Computed values

ordered Cd₀.₅Zn₀.₅O (P3m1) by GGA-PBE → calculated gap between filled and empty levels 0.000 eV
FeTeSe (Pmn21), (100) surface, 3.7 Å film by GGA-PBEsol (remark: doubtful) → work function 4.7 eV
CdScInO₄ (R3m) by DFT-LDA (remark: doubtful: it includes the strain energy of another functional's geometry) → formation energy -2.4 eV per atom
(010)-oriented PtNiSi₂ surface (Pmc2₁), slab thickness = 22.9 Å by GGA-PBE → density of states within about 0.2 eV of the Fermi level 0.367 states/eV per atom
(112̄0)-oriented MnZnSe₂ surface (P3m1), slab thickness = 4.0 Å by DFT-LDA → magnetic moment 1.2 μB per atom
(010)-oriented ordered ThSi₀.₅Ge₀.₅ surface (Pmc2₁), slab thickness = 5.9 Å by r²SCAN → surface energy 1.5 J/m²
O3-NaTiO₂ (R3̄m), neutral Na-on-Ti antisite, pure-element reservoirs, 28-atom supercell by PW91 (remark: doubtful: it includes the strain energy of another functional's geometry) → formation energy 0.7 eV
maslovite (PtBiTe) by GGA-PBEsol → density of states within about 0.4 eV of the Fermi level 0.458 states/eV per atom